Task: estimate the r2SCAN+rVV10 result for TbAgTe2 (#113).
Answer: average vibrational frequency of the silver atoms 67 cm-1, average vibrational frequency of the terbium atoms 94 cm-1 and average vibrational frequency of the tellurium atoms 105 cm-1

Q: What does r²SCAN give for Zn3GaAlSe6 (#146) (at 300 K)?
A: The 3rd-order/2nd-order force ratio in percent for thermal displacements with classical statistics is 19, the 4ph percentage of the scattering rate of heat-carrying modes is 8 and the percentage contribution of tunneling to thermal conductivity is 2.